First-principles data

When CaThH6 (space group R-3m, No. 166) is calculated with r²SCAN, the ΔEf is -0.60 eV per atom. We ran r2SCAN+rVV10 on RbCuHfTe3 (space group Cmcm, No. 63) and found that its ΔEf is -0.91 eV per atom.